DFT results

- CaCuO2 (P21/m), at 2 GPa: PBEsol+DMFT maximum dynamically screened moment of a d shell in the paramagnetic state 0.845 μB, instantaneous d-shell moment (maximum over sites) 0.937 μB
- FeCoAl2 (I41/amd): r²SCAN+rVV10 (remark: doubtful) mean atomic volume 11.7 Å3/atom
- SnMg3Se2Te2 (#160), +1.2% (11-20) biaxial strain: DFT-r2SCAN electron effective mass 0.25 m0
- HfWO4 (I-4m2): DFT-r2SCAN mass density 9.456 g/cm^3, mean distance to the closest neighbouring atom 2.013 Å, cell parameter a 4.006 Å, c 9.330 Å, average nearest-neighbor distance at the 6-coordinate W site 2.030 Å